## [MnCl(OH)(H2O)4] in water, octahedral sextet, five unpaired electrons
B3LYP-D4/C-PCM with no outer waters results
remark: a structure keeps a stray imaginary mode
Mn–Cl bond length: 2.418 angstrom
Mn–OH bond length: 2.085 angstrom
length of the shortest Mn–OH₂ bond: 2.268 angstrom
maximum Mn–O distance to coordinated water: 2.369 angstrom